DFT results

1. Hf3 N6 V1 Zr2 (P3m1): PBEsol lowest optical phonon at the zone centre (negative if imaginary) 57.47 cm⁻¹
2. Hg4 S3 Te3 Zn2 (P3m1), pressure: 3 GPa: PBEsol volume 26.3 Å³/atom